SevenNet-0 (machine-learned potential) predicts that La2CuSi in Amm2 has a lowest optical phonon frequency at Γ (imaginary shown as negative) of 63.87 cm^-1.
PBEsol predicts that AuIrO2 in P63/mmc has a lowest optical phonon frequency at Γ (imaginary shown as negative) of 34.12 cm^-1.
PBEsol gives NbTi5C6 in P-3m1 (ε_[0001] = +1.5%, uniaxial) a lowest optical phonon frequency at Γ (imaginary shown as negative) of 108.6 cm^-1.
PBEsol predicts that AgVF6 in C2/m (ε_[010] = +2%, uniaxial) has a lowest optical phonon frequency at Γ (imaginary shown as negative) of -32.69 cm^-1.
SevenNet-l3i5 (machine-learned potential) gives CsLiGeF6 in P312 (ε_biax = -3% in the (0001) plane) a lowest optical phonon frequency at Γ (imaginary shown as negative) of 52.48 cm^-1.
HSE12s predicts that CuIn3As2S2 in P-4m2 has a lowest optical phonon frequency at Γ (imaginary shown as negative) of 49.93 cm^-1.
r²SCAN gives Au3Cu5 in Cmmm (pressure: 3 GPa) a lowest optical phonon frequency at Γ (imaginary shown as negative) of 63.05 cm^-1.
MACE-MPA-0 (machine-learned potential) gives CsLiCdO2 in C2/m a lowest optical phonon frequency at Γ (imaginary shown as negative) of 28.88 cm^-1.
MACE-MPA-0 (machine-learned potential) predicts that Co2Al2SiGe in Imma has a lowest optical phonon frequency at Γ (imaginary shown as negative) of 130.8 cm^-1.
HSE06 gives Ca2RhPdGa in Imm2 a lowest optical phonon frequency at Γ (imaginary shown as negative) of 104.5 cm^-1.
MACE-MPA-0 (machine-learned potential) gives SnGe3STe3 in Pm a lowest optical phonon frequency at Γ (imaginary shown as negative) of 46.12 cm^-1.
PBEsol predicts that Sr2Au3Si in Pmm2 has a lowest optical phonon frequency at Γ (imaginary shown as negative) of 54.54 cm^-1.
PBEsol predicts that SrCaPt3Zn in R3m (pressure: 15 GPa) has a lowest optical phonon frequency at Γ (imaginary shown as negative) of 81.75 cm^-1.
PBEsol predicts that Pb2CrO4 in I4/mmm has a lowest optical phonon frequency at Γ (imaginary shown as negative) of -26.33 cm^-1.
GAM gives Al2NP in P3m1 (ε_biax = -0.8% in the (11-20) plane) a lowest optical phonon frequency at Γ (imaginary shown as negative) of 160.1 cm^-1.
PBEsol predicts that RbCdCl3 in P63/mmc has a lowest optical phonon frequency at Γ (imaginary shown as negative) of -27.12 cm^-1.
PET-OMAD-S (machine-learned potential) predicts that K4SSe in R-3m has a lowest optical phonon frequency at Γ (imaginary shown as negative) of 61.52 cm^-1, an average lattice thermal conductivity at 300 K of 1.799 W/m-K, a lattice thermal conductivity κ⊥ (normal to c) at 300 K of 1.816 W/m-K, a κL along the c axis at 300 K of 1.763 W/m-K and a lattice thermal conductivity (κxx + κyy + κzz)/3 at 300 K with one isotope per element of 1.808 W/m-K.
LDA gives ordered Cs0.5K0.5HI2 in I422 (pressure: 1 GPa) a lowest optical phonon frequency at Γ (imaginary shown as negative) of 12.74 cm^-1.
PBEsol predicts that V2NiSi2 in P4/mbm has a lowest optical phonon frequency at Γ (imaginary shown as negative) of 125.2 cm^-1, a basal-plane resistivity due to electron-phonon scattering at 300 K of 62.15 uOhm cm, a ρph(300 K) along c of 60.22 uOhm cm, an electron-phonon coupling constant λ of 0.414 and an electronic mean free path ℓ at 300 K of 2.942 nm.
r²SCAN predicts that RhPt5 in Cmmm (-3% biaxial strain in the (010) plane) has a lowest optical phonon frequency at Γ (imaginary shown as negative) of 91.34 cm^-1.
r²SCAN predicts that La4S2TeSeH4 in C2/m (+2.4% biaxial strain in the (001) plane, other dimensions held) has a lowest optical phonon frequency at Γ (imaginary shown as negative) of 76.93 cm^-1, an average high-frequency dielectric constant of 7.173 and a zero-frequency electronic refractive index (directional average) of 2.678.
PBEsol predicts that InGa6P7 in R3m (+2% biaxial (0001) strain at constant perpendicular cell length) has a lowest optical phonon frequency at Γ (imaginary shown as negative) of 40.41 cm^-1.
r²SCAN gives AgCNS in Pnnm (ε_biax = +0.75% in the (001) plane) a lowest optical phonon frequency at Γ (imaginary shown as negative) of 13.31 cm^-1.
r²SCAN predicts that Ni2Ge in P63/mmc (-1% biaxial strain in the (11-20) plane) has a lowest optical phonon frequency at Γ (imaginary shown as negative) of 92.24 cm^-1.
LDA gives GaGeO3 in P-31m a lowest optical phonon frequency at Γ (imaginary shown as negative) of 136.8 cm^-1.
r²SCAN gives CaCdZnO3 in P21/m a lowest optical phonon frequency at Γ (imaginary shown as negative) of 78.60 cm^-1, an average lattice thermal conductivity at 300 K of 2.525 W/m-K and a lattice thermal conductivity (κxx + κyy + κzz)/3 at 300 K with one isotope per element of 2.534 W/m-K.
rVV10 gives Ge2S3 in R-3 (ε_[0001] = +1%, uniaxial) a lowest optical phonon frequency at Γ (imaginary shown as negative) of 71.63 cm^-1.
HSE06 predicts that ZrMo2N in P4/nmm has a lowest optical phonon frequency at Γ (imaginary shown as negative) of 97.37 cm^-1.
PET-OMAD-S (machine-learned potential) predicts that MoAl7 in P2/m has a lowest optical phonon frequency at Γ (imaginary shown as negative) of 101.1 cm^-1.
PET-OMat-S (machine-learned potential) predicts that Ir2RhAg in Pmm2 has a lowest optical phonon frequency at Γ (imaginary shown as negative) of 101.0 cm^-1.
r²SCAN gives VMo2CrO6 in R3 (pressure: 4 GPa) a lowest optical phonon frequency at Γ (imaginary shown as negative) of 172.3 cm^-1.
PET-OMat-S (machine-learned potential) gives Ti3AuZn2 in P4mm a lowest optical phonon frequency at Γ (imaginary shown as negative) of 90.85 cm^-1.